Calculated properties

Q: What does hybrid DFT (HSE06) give for regular Hf-O bond near the a-HfO<sub>2</sub>/a-SiO<sub>2</sub> interface (2.1 Å into the amorphous HfO2 from interface 1, total charge 0, reaction: among the atoms of Hf-O + NH3, a step that breaks Hf-O, Hf-O, Hf-O, Hf-O, Hf-O, Hf-O, Hf-O and N-H and forms Hf-O, Hf-N, Hf-O and O-H) (remark: one path at one site in one model; an end point may not be fully relaxed; not checked against measurements)?
A: The energy of reaction (final minus initial state) is 2.48 eV.

Q: What does r²SCAN+rVV10 give for oxygen vacancy near the a-SiO<sub>2</sub>/a-InGaZnO<sub>4</sub> interface (model 2) (1.8 Å into the amorphous SiO2 from interface 1, total charge 0, reaction: Si-Si + H2O → Si-OH + H-Si) (remark: one path at one site in one model; the bonds that change differ from those named; may include a change elsewhere in the stack; not checked against measurements)?
A: The energy of reaction (final minus initial state) is -2.28 eV.

Q: What does HISS give for a Ge dangling bond with three Ge back-bonds in the near-interface region of Ge(001) covered by GeO<sub>2</sub> (0.9 Å into the Ge from interface 1, total charge 0, reaction: Ge• + HF → Ge-F + H) (remark: one path at one site in one model; not checked against measurements)?
A: The energy of reaction (final minus initial state) is 1.72 eV.

Task: estimate the HISS result for a Si dangling bond (backed by one Ge, one O and one Si) near the interface of HfO2/SiO2 on Si0.75Ge0.25(001) strained to Si (0.6 Å into the Si0.75Ge0.25 from interface 1, the upper (001) face of Si0.75Ge0.25 against SiO2, total charge 0, reaction: Si• + HCl → Si-Cl + H) (remark: one path at one site in one model; the molecule starts bonded to another atom; the released atom ends up bonded, not free; an end point may not be fully relaxed; the products have a lower arrangement; not checked against measurements).
Answer: energy of reaction (final minus initial state) 0.68 eV

Task: estimate the LC-ωPBE result for a Si dangling bond back-bonded to three C atoms near the SiO<sub>2</sub>/4H-SiC(1-100) interface (0.2 Å into the 4H-SiC from interface 1, total charge 0, reaction: Si• + H2 → Si-H + H) (remark: one path at one site in one model; the end was held apart, and is no minimum; the same calculation in HSE06 missed its lab check).
Answer: energy of reaction (final minus initial state) 0.89 eV

Task: estimate the DFT (r2SCAN) result for a Si dangling bond (backed by three Si, a centre of the Pb family) near the interface of SiO<sub>2</sub> on (110)-oriented Si (0.7 Å into the Si from interface 2, total charge 0, reaction: Si• + HF → Si-F + H) (remark: one path at one site in one model; the released atom ends up bonded, not free; an end point may not be fully relaxed; the path dips below its start; not checked against measurements).
Answer: energy of reaction (final minus initial state) -0.36 eV

Task: estimate the hybrid DFT (HSE06) result for a •N=Si2 center near the Si<sub>3</sub>N<sub>4</sub> interface with polar Al<sub>0.25</sub>Ga<sub>0.75</sub>N surfaces (1.8 Å into the amorphous Si3N4 from interface 2, the N face, (000-1), of Al0.25Ga0.75N against Si3N4, total charge 0, reaction: among the atoms of N• + H2, a step that breaks N-H and N-H and forms N-Si, N-H and Si-H) (remark: one path at one site in one model; the dangling bond's spin starts on another atom; the products have a lower arrangement; not checked against measurements).
Answer: energy of reaction (final minus initial state) 1.97 eV

Task: estimate the HISS result for a regular In-O bond near the interface of amorphous HfO2 on amorphous InGaZn4O7 (0.7 Å into the amorphous InGaZn4O7 from interface 2, total charge 0, reaction: among the atoms of In-O + H2O, a step that breaks Zn-O, O-Hf, Hf-O, Hf-O and O-H and forms In-O, Zn-O, Hf-O and O-H) (remark: one path at one site in one model; not checked against measurements).
Answer: energy of reaction (final minus initial state) 0.19 eV